1. amorphous indium gallium zinc oxide with an atomic ratio of In:Ga:Zn = 4:1:1, O atom (bonded to 3 In and 1 Zn; 2.56 Å from the defect) at interstitial H (charge -1; as a hydroxyl; nearest metals Ga at 2.3 Å, In at 2.4 Å, In at 2.6 Å, Zn at 2.7 Å and In at 2.7 Å): r2SCAN (remark: not checked against measurements; a learned potential made the glass; metals trap two of the electrons, and in HSE06 such forms are almost never as stable as charge +1; without the cell's charged background, about 0.2 eV higher per unit of positive charge; with the core hole its sign may differ) O 1s binding energy shift in the initial-state approximation, relative to the O mean in the pristine film -0.36 eV, ΔE_B(O 1s, initial state) with respect to the same site in the defect-free cell -0.26 eV